Computed values

- sulvanite-type TaCu$_3$S$_4$ [P-43m, no. 215]: DFT-r2SCAN density 5.01 g cm⁻³, energy above the convex hull of competing phases -64 meV per atom, cohesion energy 4.65 eV atom⁻¹